Calculated properties

Task: estimate the ωB97X-D3(BJ) result for gaseous ZrEtCl2⁺ (singlet, cation of: dichloro(ethyl)zirconium).
Answer: zero-point energy 1.802 eV